Formula & Symmetry & Theory & Remark & Result \\
\hline
Zr₄C₂SbTe & P-6m2 & PET-OMat-S (machine-learned potential) & - & shear modulus (VRH average) 75.23 GPa; E_Hill 189.7 GPa; second-order elastic constant C11 211.8 GPa; second-order elastic constant C12 76.61 GPa; second-order elastic constant C13 99.48 GPa; second-order elastic constant C33 219.0 GPa \\
CsIrSe2 & P63/mmc & PET-MAD-S 1.6 (machine-learned potential) & - & shear modulus (VRH average) 30.23 GPa; E_Hill 77.67 GPa; second-order elastic constant C11 120.8 GPa; second-order elastic constant C12 46.70 GPa; second-order elastic constant C13 36.46 GPa; second-order elastic constant C33 76.69 GPa \\
Ba₃Sc₄O₉ & R-3m & SevenNet-0 (machine-learned potential) & - & shear modulus (VRH average) 60.96 GPa; E_Hill 156.2 GPa; second-order elastic constant C11 223.5 GPa; second-order elastic constant C12 77.91 GPa; second-order elastic constant C13 54.56 GPa; second-order elastic constant C33 249.6 GPa \\
InAlPBi & P-4m2 & PET-OMAD-S (machine-learned potential) & - & shear modulus (VRH average) 20.34 GPa; E_Hill 53.96 GPa; second-order elastic constant C11 81.65 GPa; second-order elastic constant C12 29.69 GPa; second-order elastic constant C13 42.87 GPa; second-order elastic constant C33 71.44 GPa \\
V₅Zn & Cmmm & PET-OMAD-S (machine-learned potential) & - & shear modulus (VRH average) 48.17 GPa; E_Hill 131.3 GPa; isotropic Poisson ratio (VRH) 0.363; longitudinal sound velocity v_l (polycrystalline) 5.733 km s⁻¹; shear sound speed (polycrystalline) 2.656 km s⁻¹; Θ_D (elastic) 379.1 K \\
Ba₂CdBi₂ & Cmc2₁ & PET-OMat-S (machine-learned potential) & - & shear modulus (VRH average) 13.40 GPa; E_Hill 34.07 GPa; isotropic Poisson ratio (VRH) 0.271; longitudinal sound velocity v_l (polycrystalline) 2.570 km s⁻¹; shear sound speed (polycrystalline) 1.440 km s⁻¹; Θ_D (elastic) 137.9 K \\
Ba₂AuAs & R-3m & PBEsol & - & shear modulus (VRH average) 13.63 GPa; E_Hill 35.18 GPa; second-order elastic constant C11 53.16 GPa; second-order elastic constant C12 17.73 GPa; second-order elastic constant C13 24.15 GPa \\
Pb₄SnSe₅ & C2/m & PBEsol & - & shear modulus (VRH average) 30.10 GPa; E_Hill 76.11 GPa; isotropic Poisson ratio (VRH) 0.264; longitudinal sound velocity v_l (polycrystalline) 3.433 km s⁻¹; shear sound speed (polycrystalline) 1.943 km s⁻¹; Θ_D (elastic) 211.9 K \\
Au₂PdCuIn₂ & C2 & MACE-MPA-0 (machine-learned potential) & - & shear modulus (VRH average) 22.77 GPa; E_Hill 63.00 GPa; isotropic Poisson ratio (VRH) 0.383; longitudinal sound velocity v_l (polycrystalline) 3.183 km s⁻¹; shear sound speed (polycrystalline) 1.384 km s⁻¹; Θ_D (elastic) 176.1 K \\
InGa3P3Sb & Pm & MACE-MPA-0 (machine-learned potential) & - & shear modulus (VRH average) 30.61 GPa; E_Hill 78.85 GPa; isotropic Poisson ratio (VRH) 0.288; Vickers hardness predicted by an empirical model 4.622 GPa; longitudinal sound velocity v_l (polycrystalline) 4.748 km s⁻¹; shear sound speed (polycrystalline) 2.591 km s⁻¹ \\
BaZnAsF & P4/nmm & PBEsol & doubtful: the k-mesh, or the interpolation on it, may be too coarse & shear modulus (VRH average) 22.61 GPa; E_Hill 59.81 GPa; second-order elastic constant C44 14.67 GPa \\
Ba2NiZnAs2 & P-6m2 & PET-OMat-S (machine-learned potential) & - & shear modulus (VRH average) 27.23 GPa; E_Hill 67.45 GPa; second-order elastic constant C11 86.87 GPa; second-order elastic constant C12 30.30 GPa; second-order elastic constant C13 21.14 GPa; second-order elastic constant C33 71.69 GPa \\
Au₂Ag₃ & R-3m & SevenNet-l3i5 (machine-learned potential) & - & shear modulus (VRH average) 19.17 GPa; E_Hill 54.46 GPa; second-order elastic constant C11 143.2 GPa; second-order elastic constant C12 104.3 GPa; second-order elastic constant C13 94.72 GPa; second-order elastic constant C33 151.6 GPa \\
BaPbTe₂ & R3m & PET-MAD-S 1.6 (machine-learned potential) & - & shear modulus (VRH average) 17.91 GPa; E_Hill 45.61 GPa; second-order elastic constant C11 50.43 GPa; second-order elastic constant C12 21.07 GPa; second-order elastic constant C13 24.45 GPa; second-order elastic constant C33 63.13 GPa \\
MgTi₄AlC₂ & P-6m2 & MACE-MPA-0 (machine-learned potential) & - & shear modulus (VRH average) 63.22 GPa; E_Hill 161.9 GPa; second-order elastic constant C11 233.8 GPa; second-order elastic constant C12 100.6 GPa; second-order elastic constant C13 62.50 GPa; second-order elastic constant C33 199.6 GPa \\
NbAl₅ & R-3c & PET-OMAD-S (machine-learned potential) & - & shear modulus (VRH average) 81.49 GPa; E_Hill 192.6 GPa; second-order elastic constant C11 181.3 GPa; second-order elastic constant C12 37.12 GPa; second-order elastic constant C13 62.71 GPa; second-order elastic constant C33 234.4 GPa \\